Simulation summary

According to spin-polarised G0W0@r2SCAN (with r2SCAN+U's spin-orbit coupling added), Ni3O(OH)4 (No. 164) (start: r²SCAN) has a G0W0 quasiparticle band gap including spin-orbit coupling (r2SCAN starting point) of 4.24 eV, a CBM exchange splitting Δ_ex (G₀W₀/r²SCAN + SOC) of 0.00 eV and an onset of unoccupied d states measured from the conduction band bottom (G0W0+SOC, r2SCAN starting point) of 1.00 eV.
At the spin-polarised G0W0@r2SCAN (with PBEsol+U's spin-orbit coupling added) level, cadmium ferrite (CdFe2O4) (start: r²SCAN) shows a G0W0 quasiparticle band gap including spin-orbit coupling (r2SCAN starting point) of 2.83 eV, a CBM exchange splitting Δ_ex (G₀W₀/r²SCAN + SOC) of 0.00 eV and an onset of unoccupied d states measured from the conduction band bottom (G0W0+SOC, r2SCAN starting point) of 0.00 eV.